First-principles data

According to MACE-MPA-0 (machine-learned potential), the point defect W_Mo (site 2 of 4) in tetragonal Mo7 V1 (P4/mmm) (sublattice concentration 1/28) has a substitutional energy of -0.03 eV. According to MACE-MPA-0 (machine-learned potential), the point defect Zn_Nb (site 1 of 2) in hexagonal Nb1 Se2 (P63/mmc) (sublattice concentration 1/12) (remark: doubtful: it includes the strain energy of another functional's geometry) has a substitutional energy of 2.27 eV. According to MACE-MPA-0+D3(BJ) (machine-learned potential), the point defect Zr_Hf (next to 6 Se) in trigonal ordered HfS0.5Se1.5 (P3m1) (sublattice concentration 1/8) has a substitutional energy of 0.07 eV. According to HSE06, the point defect Sb_Bi in tetragonal Ba1 Bi2 Pd4 (P42/mnm) (sublattice concentration 1/8) has a substitutional energy of -0.60 eV.